Ti2Pt6Cu3Ag in Cm
functional: PET-OMAD-S (machine-learned potential)
energy of formation: -0.54 eV per atom

monoclinic RuPtO4 in P2_1/c, no. 14
functional: TM
remark: doubtful: it includes the strain energy of another functional's geometry
energy of formation: -0.80 eV per atom

SrAuP in Pmmm
functional: MACE-MPA-0 (machine-learned potential)
energy of formation: -0.80 eV per atom

orthorhombic WReSe4 in Pmmn, no. 59, sheet, layer number N = 1
functional: rVV10
energy of formation: -0.16 eV per atom

cubic ordered Ca3Si0.5Ge0.5O in Fm-3m, no. 225
functional: MS2
energy of formation: -1.53 eV per atom

monoclinic Ga6PSb5 in C2, no. 5
functional: PBEsol
energy of formation: -0.15 eV per atom

monoclinic TeSe2O6 in P2_1/c, no. 14
functional: MS2
remark: doubtful: it includes the strain energy of another functional's geometry
energy of formation: -0.78 eV per atom

monoclinic ordered Mg0.2Cd0.2Zn0.6Te in Cm, no. 8
functional: WC
remark: doubtful: it includes the strain energy of another functional's geometry
energy of formation: -0.38 eV per atom

Co4Pt5Ni in P4/mmm
functional: GAM
remark: doubtful: it includes the strain energy of another functional's geometry
energy of formation: -0.08 eV per atom

tetragonal ordered Hf0.5Ti0.5B2 in I-4m2, no. 119
functional: SevenNet-0+D3(BJ) (machine-learned potential)
energy of formation: -1.07 eV per atom

tetragonal LaCu2Zn4 in I4/mmm, no. 139
functional: r2SCAN+D3(BJ)+SOC
energy of formation: -0.21 eV per atom

monoclinic In2Ga4Te3S3 in Cm, no. 8
functional: vdW-DF-cx
remark: doubtful: it includes the strain energy of another functional's geometry
energy of formation: -0.47 eV per atom